crystal; space group; case; functional; remark; ΔE_sub [eV]
Sr5PtAg2; P-1, triclinic; Pd atom occupying a Pt lattice site (PdPt), 1/4 substitution; GAM; doubtful: it includes the strain energy of another functional's geometry; 0.55
AgBi3O4Br2; Amm2, orthorhombic; Ge atom occupying a Bi lattice site (GeBi) (site 2 of 3), 1/9 substitution; DFT (PBEsol); doubtful: it relaxed to a cell whose proportions differ from the given one's by over 8%; 0.74